With HSE06@PBE, we obtain for a 2D sheet of Ga<sub>2</sub>SeS (bilayer, 180° twist, S on top of Ga) (remark: doubtful) an E<sub>vac</sub> − E<sub>VBM</sub> of 5.90 eV.